Within r2SCAN+D3(BJ), a neutral Hf-on-V antisite (next to 3 Se and 3 Te) in Hf3V2Se9Te (P3m1) (45-atom cell) is found to have a density of states within about 0.4 eV of the Fermi energy of 0.310 states/eV per atom, a spin polarization around the Fermi energy of 66.99 %, a total spin magnetic moment of the cell of 6.144 Bohr magnetons and a maximum local spin moment of 1.721 Bohr magnetons. Within r²SCAN, the Cu_{Ti} defect in L21 AlCo2Ti (with 25% copper) is found to have a density of states within about 0.4 eV of the Fermi energy of 0.543 states/eV per atom, a spin polarization around the Fermi energy of 13.85 % and a maximum local spin moment of 0.894 Bohr magnetons. The In_{Ta} defect in Re3TaS4Te4 (R3m) (1/4 substitution) was studied in HSEsol, where its density of states within about 0.4 eV of the Fermi energy equals 0.271 states/eV per atom. The Ga_{Al} defect (4-fold site) in Sr-Pt-Cu-Al compound Sr2Pt4CuAl3 (P-4m2) (1/12 substitution) was studied in DFT-LDA, where its density of states within about 0.4 eV of the Fermi energy equals 0.445 states/eV per atom. Pt2Te3 (platinum telluride) (R-3m) was studied in rVV10, where its density of states within about 0.4 eV of the Fermi energy equals 0.374 states/eV per atom. The Ge_{As} defect in Ni5SiAs (P4/mmm) (1/4 substitution) was studied in DFT-LDA, where its density of states within about 0.4 eV of the Fermi energy equals 0.483 states/eV per atom. the Zr-Ti-Pd-In compound Zr10Ti2PdIn3 (Pmm2) (closely spaced dopants) was studied in HSE, where its density of states within about 0.4 eV of the Fermi energy equals 0.846 states/eV per atom. Within r²SCAN, the neutral Ta_{i} defect in TiTa2VC3 (titanium tantalum vanadium carbide) (R3m) (28 atoms per supercell) is found to have a density of states within about 0.4 eV of the Fermi energy of 0.437 states/eV per atom.